Simulation summary

Task: estimate the r²SCAN result for ScRuIrAl (F-43m).
Answer: occupation n_3d per Sc atom 1.9, barycentre of the filled part of the Sc 3d band referenced to the Fermi energy -2.48 eV, occupation n_4d per Ru atom 7.6, barycentre of the filled part of the Ru 4d band referenced to the Fermi energy -1.74 eV, occupation n_5d per Ir atom 8.1 and barycentre of the filled part of the Ir 5d band referenced to the Fermi energy -2.61 eV

Task: estimate the r²SCAN result for UFe2B6 (Immm).
Answer: occupation n_6d per U atom 2.4, barycentre of the filled part of the U 6d band referenced to the Fermi energy -4.99 eV, occupation n_5f per U atom 3.1, barycentre of the filled part of the U 5f band referenced to the Fermi energy -0.86 eV, occupation n_3d per Fe atom 6.7 and barycentre of the filled part of the Fe 3d band referenced to the Fermi energy -3.07 eV

Q: What does r²SCAN give for Mg6CrN5 (P63/mcm)?
A: The occupation n_3d per Cr atom is 4.7, the VBM-referenced center of mass of the occupied Cr 3d partial DOS is -3.18 eV, the occupation n_2p per N atom is 4.8 and the VBM-referenced center of mass of the occupied N 2p partial DOS is -3.54 eV.

Q: What does r²SCAN give for Cu7Sn (Fm-3m)?
A: The occupation n_3d per Cu atom is 9.8, the barycentre of the filled part of the Cu 3d band referenced to the Fermi energy is -3.21 eV, the occupation n_5s per Sn atom is 1.5, the barycentre of the filled part of the Sn 5s band referenced to the Fermi energy is -8.70 eV, the occupation n_5p per Sn atom is 3.4 and the barycentre of the filled part of the Sn 5p band referenced to the Fermi energy is -4.61 eV.

Task: estimate the r²SCAN+rVV10 result for NaAc2TaS6 (R-3).
Answer: occupation n_6d per Ac atom 1.7, occupation n_5f per Ac atom 0.4, VBM-referenced center of mass of the occupied Ac 5f partial DOS -2.72 eV, occupation n_5d per Ta atom 3.4, occupation n_3p per S atom 4.7 and VBM-referenced center of mass of the occupied S 3p partial DOS -2.37 eV

Task: estimate the r²SCAN result for Fe2Co5Ni (I4/mmm).
Answer: occupation n_3d per Fe atom 6.7, barycentre of the filled part of the Fe 3d band referenced to the Fermi energy -3.08 eV, occupation n_3d per Co atom 7.8, barycentre of the filled part of the Co 3d band referenced to the Fermi energy -2.73 eV, occupation n_3d per Ni atom 8.8 and barycentre of the filled part of the Ni 3d band referenced to the Fermi energy -2.30 eV

Task: estimate the r²SCAN+rVV10 result for Sr2PdPt3Bi4 (P-4m2).
Answer: occupation n_4d per Pd atom 9.5, barycentre of the filled part of the Pd 4d band referenced to the Fermi energy -2.88 eV, occupation n_5d per Pt atom 9.2, barycentre of the filled part of the Pt 5d band referenced to the Fermi energy -3.22 eV, occupation n_6s per Bi atom 1.8 and barycentre of the filled part of the Bi 6s band referenced to the Fermi energy -11.31 eV

Q: What does r²SCAN give for Sc2FePtC (P4/mmm)?
A: The occupation n_3d per Sc atom is 1.8, the barycentre of the filled part of the Sc 3d band referenced to the Fermi energy is -2.48 eV, the occupation n_3d per Fe atom is 6.7, the barycentre of the filled part of the Fe 3d band referenced to the Fermi energy is -2.31 eV, the occupation n_5d per Pt atom is 9.1 and the barycentre of the filled part of the Pt 5d band referenced to the Fermi energy is -3.19 eV.

Q: What does r²SCAN give for Zr4CoAg (P4/mmm)?
A: The occupation n_4d per Zr atom is 3.1, the barycentre of the filled part of the Zr 4d band referenced to the Fermi energy is -1.51 eV, the occupation n_3d per Co atom is 7.8, the barycentre of the filled part of the Co 3d band referenced to the Fermi energy is -2.28 eV, the occupation n_4d per Ag atom is 9.7 and the barycentre of the filled part of the Ag 4d band referenced to the Fermi energy is -5.33 eV.

Task: estimate the r²SCAN result for Fe7PtN2 (Fm-3m).
Answer: occupation n_3d per Fe atom 6.6, barycentre of the filled part of the Fe 3d band referenced to the Fermi energy -3.09 eV, occupation n_5d per Pt atom 9.1, barycentre of the filled part of the Pt 5d band referenced to the Fermi energy -3.64 eV, occupation n_2p per N atom 4.4 and barycentre of the filled part of the N 2p band referenced to the Fermi energy -6.77 eV

Task: estimate the r²SCAN+rVV10 result for Ba2RhAuN (P4/mmm).
Answer: occupation n_5p per Ba atom 6.0, barycentre of the filled part of the Ba 5p band referenced to the Fermi energy -13.70 eV, occupation n_4d per Rh atom 8.1, barycentre of the filled part of the Rh 4d band referenced to the Fermi energy -2.61 eV, occupation n_5d per Au atom 9.8 and barycentre of the filled part of the Au 5d band referenced to the Fermi energy -4.54 eV

Q: What does r²SCAN+rVV10 give for C16H16O2S (P-1)?
A: The occupation n_3p per S atom is 3.9 and the VBM-referenced center of mass of the occupied S 3p partial DOS is -2.67 eV.

Task: estimate the r²SCAN+rVV10 result for Fr2KScCl6 (Fm-3m).
Answer: occupation n_3p per K atom 6.0, VBM-referenced center of mass of the occupied K 3p partial DOS -10.93 eV, occupation n_3d per Sc atom 1.5, occupation n_3p per Cl atom 5.6 and VBM-referenced center of mass of the occupied Cl 3p partial DOS -1.02 eV

Task: estimate the r²SCAN+rVV10 result for KZnInBr4 (P21/m).
Answer: occupation n_3p per K atom 6.0, VBM-referenced center of mass of the occupied K 3p partial DOS -12.74 eV, occupation n_3d per Zn atom 10, VBM-referenced center of mass of the occupied Zn 3d partial DOS -6.09 eV, occupation n_5s per In atom 2.0 and VBM-referenced center of mass of the occupied In 5s partial DOS -2.05 eV

Q: What does r²SCAN give for LaNi2SnSb (P4/nmm)?
A: The occupation n_5s per Sn atom is 1.4, the barycentre of the filled part of the Sn 5s band referenced to the Fermi energy is -7.85 eV, the occupation n_5p per Sn atom is 2.8, the barycentre of the filled part of the Sn 5p band referenced to the Fermi energy is -3.27 eV, the occupation n_5s per Sb atom is 1.5 and the barycentre of the filled part of the Sb 5s band referenced to the Fermi energy is -10.08 eV.

Q: What does r²SCAN+rVV10 give for Pd2ZrTe3 (P21/m)?
A: The occupation n_5p per Te atom is 4.2 and the barycentre of the filled part of the Te 5p band referenced to the Fermi energy is -2.84 eV.

Task: estimate the r²SCAN result for LaGaIrO6 (P-31c).
Answer: occupation n_5d per La atom 1.0, VBM-referenced center of mass of the occupied La 5d partial DOS -3.34 eV, occupation n_4f per La atom 0.2, VBM-referenced center of mass of the occupied La 4f partial DOS -2.21 eV, occupation n_4s per Ga atom 0.5 and VBM-referenced center of mass of the occupied Ga 4s partial DOS -5.80 eV

Task: estimate the r²SCAN+U+rVV10 result for MnH10As4O16 (P-1).
Answer: occupation n_3d per Mn atom 5.1, VBM-referenced center of mass of the occupied Mn 3d partial DOS -1.91 eV, occupation n_1s per H atom 0.3, VBM-referenced center of mass of the occupied H 1s partial DOS -8.33 eV, occupation n_4s per As atom 0.6 and VBM-referenced center of mass of the occupied As 4s partial DOS -10.78 eV

Q: What does r²SCAN give for NaBi2IrO6 (P21/c)?
A: The occupation n_2p per O atom is 4.9 and the VBM-referenced center of mass of the occupied O 2p partial DOS is -3.61 eV.

Q: What does r²SCAN+U give for Dy3FeO6 (Cmc21)?
A: The occupation n_5d per Dy atom is 1.2, the VBM-referenced center of mass of the occupied Dy 5d partial DOS is -2.54 eV, the occupation n_3d per Fe atom is 5.7, the VBM-referenced center of mass of the occupied Fe 3d partial DOS is -4.97 eV, the occupation n_2p per O atom is 5.0 and the VBM-referenced center of mass of the occupied O 2p partial DOS is -1.96 eV.

Task: estimate the r²SCAN result for Sc3PtGa2Al3 (P-62m).
Answer: occupation n_4p per Ga atom 2.7, barycentre of the filled part of the Ga 4p band referenced to the Fermi energy -2.66 eV, occupation n_3p per Al atom 2.3 and barycentre of the filled part of the Al 3p band referenced to the Fermi energy -3.69 eV

Task: estimate the r²SCAN+rVV10 result for RbAgAl2Br8 (P-3).
Answer: occupation n_4p per Rb atom 6.0, VBM-referenced center of mass of the occupied Rb 4p partial DOS -9.87 eV, occupation n_4d per Ag atom 9.9, VBM-referenced center of mass of the occupied Ag 4d partial DOS -1.81 eV, occupation n_3p per Al atom 1.6 and occupation n_4p per Br atom 5.4

Task: estimate the r²SCAN+rVV10 result for CsNa2Pb2Br7 (I4/mmm).
Answer: occupation n_5p per Cs atom 6.0, VBM-referenced center of mass of the occupied Cs 5p partial DOS -7.90 eV, occupation n_6s per Pb atom 1.9, VBM-referenced center of mass of the occupied Pb 6s partial DOS -6.94 eV, occupation n_6p per Pb atom 1.4 and occupation n_4p per Br atom 5.5

Q: What does r²SCAN give for Cs2LiYF6 (Fm-3m)?
A: The occupation n_5p per Cs atom is 5.9, the VBM-referenced center of mass of the occupied Cs 5p partial DOS is -4.02 eV, the occupation n_4d per Y atom is 1.0, the VBM-referenced center of mass of the occupied Y 4d partial DOS is -1.52 eV, the occupation n_2p per F atom is 5.7 and the VBM-referenced center of mass of the occupied F 2p partial DOS is -0.66 eV.

Q: What does r²SCAN+rVV10 give for K2SrHgCl6 (R3)?
A: The occupation n_3p per K atom is 6.0, the VBM-referenced center of mass of the occupied K 3p partial DOS is -11.31 eV, the occupation n_5d per Hg atom is 10, the VBM-referenced center of mass of the occupied Hg 5d partial DOS is -4.79 eV, the occupation n_3p per Cl atom is 5.7 and the VBM-referenced center of mass of the occupied Cl 3p partial DOS is -1.11 eV.

Q: What does r²SCAN give for Sc2MnFeGe2 (Ibam)?
A: The occupation n_3d per Sc atom is 1.9, the barycentre of the filled part of the Sc 3d band referenced to the Fermi energy is -1.92 eV, the occupation n_3d per Mn atom is 5.7, the barycentre of the filled part of the Mn 3d band referenced to the Fermi energy is -2.75 eV, the occupation n_3d per Fe atom is 6.7 and the barycentre of the filled part of the Fe 3d band referenced to the Fermi energy is -2.62 eV.

Q: What does r²SCAN give for LaIr2P (Cmcm)?
A: The occupation n_5d per La atom is 2.2, the barycentre of the filled part of the La 5d band referenced to the Fermi energy is -3.41 eV, the occupation n_4f per La atom is 0.2, the barycentre of the filled part of the La 4f band referenced to the Fermi energy is -2.35 eV, the occupation n_5d per Ir atom is 7.9 and the barycentre of the filled part of the Ir 5d band referenced to the Fermi energy is -3.45 eV.

Task: estimate the r²SCAN+rVV10 result for Rb5As2Br2 (Cmce).
Answer: occupation n_4p per Br atom 5.8 and VBM-referenced center of mass of the occupied Br 4p partial DOS -4.33 eV

Task: estimate the r²SCAN result for TiNiRh4Zn2 (P4/mmm).
Answer: occupation n_3d per Zn atom 10 and barycentre of the filled part of the Zn 3d band referenced to the Fermi energy -6.92 eV

Task: estimate the r²SCAN result for Y3Au4Ga7 (C2/m).
Answer: occupation n_4p per Ga atom 2.3 and barycentre of the filled part of the Ga 4p band referenced to the Fermi energy -3.53 eV

Q: What does r²SCAN+rVV10 give for CsPrCdSe3 (Cmcm)?
A: The occupation n_5p per Cs atom is 6.0, the VBM-referenced center of mass of the occupied Cs 5p partial DOS is -7.76 eV, the occupation n_5d per Pr atom is 1.9, the occupation n_4d per Cd atom is 10, the VBM-referenced center of mass of the occupied Cd 4d partial DOS is -7.99 eV and the occupation n_4p per Se atom is 4.9.

Q: What does r²SCAN give for K2HgSi4O10 (P-1)?
A: The occupation n_3p per K atom is 6.0, the VBM-referenced center of mass of the occupied K 3p partial DOS is -11.49 eV, the occupation n_5d per Hg atom is 9.8, the VBM-referenced center of mass of the occupied Hg 5d partial DOS is -4.53 eV, the occupation n_3p per Si atom is 0.9 and the VBM-referenced center of mass of the occupied Si 3p partial DOS is -5.13 eV.